Within r²SCAN with half a core hole, an O atom (of a hydroxyl; neighbours Ga at 1.97 Å (which has 5 O), Ga at 2.03 Å (5 O); H at 0.976 Å; 0.98 Å from the defect) at interstitial H (charge +1; as a hydroxyl; nearest metals Ga at 2.5 Å, Ga at 2.5 Å, Ga at 2.7 Å, Ga at 2.7 Å and Ga at 2.8 Å) in amorphous mixed oxide of indium, gallium and zinc in the atomic proportions 1:4:1 (broadening width 1 eV, energies corrected to reproduce the experimental peak in ZnO) (remark: such values missed their lab check; a learned potential made the glass) is found to have an E_onset (O K-edge, σ = 0.25 Mb) of 534.27 eV, an O K-edge absorption centroid position in the 528–548 eV window of 540.54 eV, a position of the 1st of 3 absorption peaks at the O K edge of 536.2 eV, an E_peak (O K-edge XAS, 2nd of 3 peaks) of 539.7 eV and an O K-edge XAS peak energy E_peak (3rd of 3) of 544.1 eV.
Within ωB97X-D3(BJ), the gas-phase ligand-exchange reaction Al(CH3)2Cl + BCl3 → Al(CH3)Cl2 + BCl2CH3 is found to have a length of the new aluminum–chlorine bond in the first reaction product of 2.09 angstrom, a MBO of the newly formed Al–Cl bond in product 1 of 1.21, a partial atomic charge (Hirshfeld) on Al in product 1 of 0.56 e, a length of the new boron–carbon bond in the second reaction product of 1.56 angstrom, a Mayer bond order (MBO) of the newly formed B–C bond in the second product of 1.21 and a Hirshfeld atomic charge of B in the second reaction product of 0.18 e.